Q: What does HISS give for TiHg₂Se₂S₂ [Fmm2, #42] (remark: doubtful)?
A: The electron effective mass m* is 0.43 m0.

Q: What does PBEsol+DMFT give for AuPtRhY [Pmmm, #47]?
A: The calculated energy band gap is 0.00 eV.